When BCl₃ adsorbed on low-quartz SiO₂(101̄0) with 7.6 vicinal silanols per nm² (not dissociated, surface concentration 0.76E14 cm-2) is calculated with r²SCAN+rVV10, the q_ads (Bader, net) is 0.01 e and the adsorbate-induced shift of the vacuum level is 0.60 eV.

We ran rev-vdW-DF2 on Ru(C6H6)(chd) adsorbed on Al-terminated RuAl(100) precovered with 1.9 CH3CH(CH2)CH3 per nm² (1.61 nm² cell, chd: 1,3-cyclohexadiene) and found that its total net Bader charge summed over the adsorbate atoms is -1.48 e, its ΔΦ_ads is -0.07 eV and its upper end of the adsorbate's harmonic vibrational spectrum is 3066 cm^-1.

We ran rev-vdW-DF2 on SiH2Cl2 adsorbed on Si-terminated MnP-type RhSi(011) (axes b < a < c) precovered with 12.6 Si per nm² (1.58 nm² cell) (remark: the search may have missed a lower arrangement of the layer) and found that its total net Bader charge summed over the adsorbate atoms is -0.06 e, its ΔΦ_ads is 0.05 eV and its upper end of the adsorbate's harmonic vibrational spectrum is 2214 cm^-1.

When CH₃OH on Ru(0001) with 1.3 DMBD nm⁻² preadsorbed (1.59 nm² cell, dmbd: 2,3-dimethylbutadiene) is calculated with rev-vdW-DF2, the total net Bader charge summed over the adsorbate atoms is -0.01 e, the ΔΦ_ads is -0.29 eV and the upper end of the adsorbate's harmonic vibrational spectrum is 3453 cm^-1.

When SiMeCl3 adsorbed on bare monoclinic ZrO2(-111) (not dissociated, surface concentration 0.75E14 cm-2) is calculated with r²SCAN+rVV10 (remark: at best metastable, as a reacted form is lower in r2SCAN+rVV10), the q_ads (Bader, net) is 0.08 e and the adsorbate-induced shift of the vacuum level is 0.85 eV.

When Ti(N(CH3)2)2Cl2 adsorbed on Si-terminated C54-TiSi2(111) precovered with 7.3 CH3 per nm² (A = 1.36 nm²) is calculated with rev-vdW-DF2 (remark: the surface itself rearranges; the layer rearranges into a lower form than its reference; an adsorbed state may be short-lived; the layer has a lower arrangement that the search missed; may include a further rebuilding of the surface), the total net Bader charge summed over the adsorbate atoms is -0.01 e, the ΔΦ_ads is -0.12 eV and the upper end of the adsorbate's harmonic vibrational spectrum is 3027 cm^-1.

We ran r²SCAN+rVV10 on SiHCl₃ on an otherwise clean Pd(111) surface (not dissociated, surface concentration 0.95E14 cm-2) (remark: at best metastable, as a reacted form is lower in r2SCAN+rVV10) and found that its q_ads (Bader, net) is 0.03 e and its change in work function on adsorption (ΔΦ) is -0.89 eV.

We ran rev-vdW-DF2 on Mo((CH3)3CN)2(N(CH3)2)2 adsorbed on Mo(321) precovered with 5.4 CO per nm² (1.67 nm² cell) and found that its total net Bader charge summed over the adsorbate atoms is -1.05 e, its ΔΦ_ads is -1.14 eV and its upper end of the adsorbate's harmonic vibrational spectrum is 3133 cm^-1.